Calculations on γ-magnesium orthogermanate with G0W0@r2SCAN yield a calculated excess of the least direct gap over the band gap by G0W0, before the exciton of 0.00 eV.
With G0W0@r2SCAN, we obtain for α-alumina [R-3c] a calculated excess of the least direct gap over the band gap by G0W0, before the exciton of 0.00 eV.
With G0W0@r2SCAN, we obtain for Ba3Sr4O7 [Immm] a calculated excess of the least direct gap over the band gap by G0W0, before the exciton of 0.01 eV.
With G0W0@r2SCAN, we obtain for Na3SbSe3 [P2_13] a calculated excess of the least direct gap over the band gap by G0W0, before the exciton of 0.09 eV.
Calculations on CaHg(CO3)2 [R-3] with G0W0@r2SCAN yield a calculated excess of the least direct gap over the band gap by G0W0, before the exciton of 0.85 eV.
With G0W0@r2SCAN, we obtain for YMoB4 [Pbam] a calculated excess of the least direct gap over the band gap by G0W0, before the exciton of 0.10 eV.
Calculations on CsZnScS3 [Cmcm] with G0W0@r2SCAN yield a calculated excess of the least direct gap over the band gap by G0W0, before the exciton of 0.06 eV.
With G0W0@r2SCAN, we obtain for palladium thiophosphate (Pd3P2S8) [P-3m1] a calculated excess of the least direct gap over the band gap by G0W0, before the exciton of 0.10 eV.
With G0W0@r2SCAN, we obtain for CsSmSiS4 [P2_12_12_1] (remark: 4f levels left out) a calculated excess of the least direct gap over the band gap by G0W0, before the exciton of 0.03 eV.
With G0W0@r2SCAN, we obtain for dimagnesium carbide (Mg2C) [Fm-3m] a calculated excess of the least direct gap over the band gap by G0W0, before the exciton of 0.85 eV.
With G0W0@r2SCAN, we obtain for FeSi-type ruthenium monosilicide a calculated excess of the least direct gap over the band gap by G0W0, before the exciton of 0.12 eV.
With G0W0@r2SCAN, we obtain for Rb2MoSe4 [Pnma] a calculated excess of the least direct gap over the band gap by G0W0, before the exciton of 0.00 eV.